- Ca9Te2SeC9 (space group P-62m, hexagonal): rSCAN conduction-band effective mass 1.19 m_0
- CoAgCs2Cl6 (space group P-3m1, trigonal): WC (remark: doubtful) conduction-band effective mass 2.15 m_0
- CdCaPH (space group P63mc, hexagonal), (0001)-plane biaxial strain: +2%, cell clamped out of plane: TASK conduction-band effective mass 0.47 m_0
- InCs2H5 (space group P4/mmm, tetragonal): DFT (r2SCAN) conduction-band effective mass 0.42 m_0
- GaInS3 (space group Cmc21, orthorhombic), -1.2% (010) biaxial strain: r2SCAN+D3(BJ) conduction-band effective mass 0.26 m_0
- ZrHfSi2O8 (space group Cm, monoclinic): DFT-PBEsol conduction-band effective mass 1.98 m_0
- Zn4CdMgTe6 (space group P3m1, trigonal): DFT (LDA) conduction-band effective mass 0.09 m_0
- silicon pyrophosphate (SiP2O7) (space group P63/m, hexagonal), -1% (0001) biaxial strain: WC conduction-band effective mass 0.68 m_0
- Cd2Pb3S5 (space group C2/m, monoclinic): DFT (LDA) conduction-band effective mass 0.27 m_0
- copper(I) dicyanamide (CuC2N3) (space group Cmcm, orthorhombic): DFT (r2SCAN) conduction-band effective mass 0.37 m_0
- Lu2Ba2O5 (space group P4/mmm, tetragonal): DFT-PBEsol conduction-band effective mass 0.66 m_0
- CH4N2O (space group P-421m, tetragonal), at a pressure of 3 GPa: r2SCAN+rVV10 conduction-band effective mass 0.73 m_0
- ferroelectric orthorhombic zirconia, shear strain of +3% between the [010] and [100] directions: hybrid DFT (HSE06) conduction-band effective mass 1.79 m_0
- hexagonal zinc telluride (space group P63mc, hexagonal), +3% (11-20) biaxial strain: DFT (r2SCAN) conduction-band effective mass 0.11 m_0; vs experimental value: unstrained ZnTe (cubic, F-43m): electron mass = 0.122 m_e
- C6N6S3 (space group P21, monoclinic): rVV10 conduction-band effective mass 1.26 m_0
- AgScSe2 (space group P-3m1, trigonal), +1.5% (10-10) biaxial strain: mBEEF (remark: doubtful) conduction-band effective mass 0.52 m_0
- CsIO3 (space group R3m): BLYP conduction-band effective mass 0.63 m_0
- ZnHgMgTe3 (space group Imm2, orthorhombic), shear strain of +5.4% between the [010] and [001] directions: hybrid DFT (HSE06) conduction-band effective mass 0.11 m_0
- Mg2Cd3S3Se2 (space group Imm2), +0.5% uniaxial strain along [001]: DFT-PBEsol conduction-band effective mass 0.15 m_0
- InSeF (space group C2/m): r2SCAN+D3(BJ) conduction-band effective mass 0.25 m_0
- PbMnC2O6 (space group R-3m): DFT (r2SCAN) conduction-band effective mass 0.72 m_0
- HAlSO5 (space group C2/c, monoclinic): hybrid DFT (HSE06) conduction-band effective mass 0.48 m_0
- Rn (space group Fm-3m, cubic): r2SCAN+D3(BJ) conduction-band effective mass 0.32 m_0
- Mg6SeS2Te3 (space group P31m, trigonal): r2SCAN+D4 conduction-band effective mass 0.25 m_0
- C14H18Au2Cl4N2 (space group C2/m, monoclinic): rVV10 (remark: doubtful) conduction-band effective mass 1.27 m_0
- Sn2HfS4Se2 (space group Cm, monoclinic): r2SCAN+D3(BJ) conduction-band effective mass 0.62 m_0
- C10H6Te2 (space group P-1, triclinic): r2SCAN+D3(BJ) conduction-band effective mass 1.69 m_0
- C2H4N2Se2 (space group P21/c, monoclinic): HSE06+D3 conduction-band effective mass 1.05 m_0
- YScO4 (space group Cm): DFT-PBEsol (remark: doubtful) conduction-band effective mass 5.20 m_0
- silver tetrachlorogallate (AgGaCl4) (space group P-1, triclinic): r2SCAN+D3(BJ) conduction-band effective mass 0.46 m_0
- Pt3Zr2SSe9 (space group Cm, monoclinic): r2SCAN+D3(BJ) conduction-band effective mass 0.69 m_0
- YTaN2O (space group P4mm): WC (remark: doubtful: it relaxed to a cell whose proportions differ from the given one's by over 8%) conduction-band effective mass 0.21 m_0